First-principles data

Compound & Space group & Functional & Result \\
\hline
As2NNi2Sr2 & C2/m & r²SCAN & N 2p PDOS per atom integrated over occupied states 4.5; band center ε_2p − EF of occupied N states -4.04 eV \\
LiMg2AlS4 & Pmn21 & r²SCAN & Al 3p PDOS per atom integrated over occupied states 1.6; S 3p PDOS per atom integrated over occupied states 5.2; mean energy of the filled sulfur 3p states measured from the valence band edge -1.38 eV \\
Mn4SnTi & F-43m & r²SCAN & Sn 5p PDOS per atom integrated over occupied states 3.3; band center ε_5p − EF of occupied Sn states -3.99 eV \\
Mg2S4Zr & Cmcm & r²SCAN & Zr 4d PDOS per atom integrated over occupied states 2.5; S 3p PDOS per atom integrated over occupied states 5.1; mean energy of the filled sulfur 3p states measured from the valence band edge -2.79 eV \\
cubic Ag2O4W & - & r²SCAN & Ag 4d PDOS per atom integrated over occupied states 9.9; mean energy of the filled silver 4d states measured from the valence band edge -1.45 eV; W 5d PDOS per atom integrated over occupied states 3.2; mean energy of the filled tungsten 5d states measured from the valence band edge -4.86 eV; O 2p PDOS per atom integrated over occupied states 4.9; mean energy of the filled oxygen 2p states measured from the valence band edge -3.52 eV \\
Ga2GeS4 & Cccm & r²SCAN & Ge 4s PDOS per atom integrated over occupied states 1.9; mean energy of the filled germanium 4s states measured from the valence band edge -6.42 eV; Ge 4p PDOS per atom integrated over occupied states 1.6; Ga 4s PDOS per atom integrated over occupied states 0.9; mean energy of the filled gallium 4s states measured from the valence band edge -7.12 eV; Ga 4p PDOS per atom integrated over occupied states 1.7 \\
Be2S3Zn & Fdd2 & r²SCAN & Zn 3d PDOS per atom integrated over occupied states 10; mean energy of the filled zinc 3d states measured from the valence band edge -6.06 eV; S 3p PDOS per atom integrated over occupied states 4.7; mean energy of the filled sulfur 3p states measured from the valence band edge -2.70 eV \\
CeRhSi2 & Cmcm & r²SCAN & Ce 5d PDOS per atom integrated over occupied states 2.3; band center ε_5d − EF of occupied Ce states -2.58 eV; Ce 4f PDOS per atom integrated over occupied states 1.1; band center ε_4f − EF of occupied Ce states -0.43 eV; Rh 4d PDOS per atom integrated over occupied states 8.4; band center ε_4d − EF of occupied Rh states -3.18 eV \\